| formula | case | method | remark | result |
|---|---|---|---|---|
| m-HfO2 | Ca_{Hf}–S_{O} complex, charge -2, on the O site with 3 Hf at 2.04 to 2.14 Å, atom: Hf with 6 O at 2.06 to 2.22 Å and 1 S at 2.40 Å, 2.4 Å from the defect | r2SCAN ΔSCF | such values missed their lab check, which had only other elements; the frozen core may make Hf's shifts 10 to 20% too large | change in hafnium 4f binding energy from its perfect-crystal value -0.68 eV; Hf 4f initial-state CLS vs. defect-free bulk -0.49 eV; final-state term of the Hf 4f CLS (referenced to the defect-free bulk) -0.19 eV |
| complexation reaction [Au(C3H3O4)(OH)(H2O)2]⁺ + C3H2O4²⁻ → [Au(C3H2O4)2]⁻ + 3 H2O in water | ligand, in any protonation state: malonate | PBE0-D3(BJ)/SMD//B3LYP-D4 with no outer waters | the same calculation in ωB97M-V/SMD missed its lab check; the method's mean absolute error on like measurements is 10.0 log units | base-10 logarithm of the binding constant K at 25 °C 30.3 |